Simulation summary

| Formula | Case | Theory | Remark | Stable charge across the gap of InP [e] |
|---|---|---|---|---|
| H_i in the interface region of Al₂O₃ on In-terminated InP(001) | 1.5 Å into the InP from interface 2, the lower cation-terminated (001) face of InP against Al2O3, bonded to 1 P at charge +1, bonded to 2 In at charge -1 | HISS | one site in one model; shallow levels aren't counted | 1 |